Sr₂NiCuP₂ (space group P-6m2) / GAM / density of states within about 0.2 eV of the Fermi level 0.413 states/eV per atom
Ga₂AlAs₂P (space group Cm) / GGA-PBEsol / volume 21.8 Å³/atom
NiB₄ (space group R-3m), ε_biax = +2% in the (0001) plane, all other strains zero / HSE / density of states within about 0.2 eV of the Fermi level 0.109 states/eV per atom / energy relative to the unstrained cell 9.557 meV/atom / mean in-plane stress, positive in tension 10.23 GPa
Cu₂AgVTe₄ (space group P-42m) / r²SCAN / hole mass (harmonic mean over directions) 0.454 m_e / shear modulus (Hill average) 15.10 GPa / Young's modulus (Hill average) 38.45 GPa / highest zone-centre vibration of the computed cell 282.7 cm⁻¹ / Poisson's ratio (Hill average) 0.273 / longitudinal speed of sound in a polycrystal 2.856 km/s
Ga₃PAsSb (space group Imm2) / MS0 / hole mass (harmonic mean over directions) 0.107 m_e
YInAl₂N₄ (space group I-4) / GGA-PBEsol / long-wavelength refractive index (mean over directions) 2.499 / birefringence (extraordinary less ordinary index) -0.059
ordered Sc₀.₂₅In₀.₅Al₀.₂₅N (space group R3m) / GGA-PBEsol (remark: without LO-TO splitting) / highest zone-center phonon frequency 649 cm-1
Pd3Cu (space group P63/mmc) / PET-MAD-S 1.6 (machine-learned potential) / elastic constant C44 31.14 GPa / Poisson's ratio (Hill average) 0.382 / longitudinal speed of sound in a polycrystal 4.516 km/s / transverse speed of sound in a polycrystal 1.975 km/s / elastic Debye temperature 274.3 K